Simulation summary

AgCu₈NiPt₂ in P2/m, monoclinic, V_{Cu}× defect (site 3 of 5), 24-atom cell, from the pure elements / PET-OMat-S (machine-learned potential) / formation energy 1.39 eV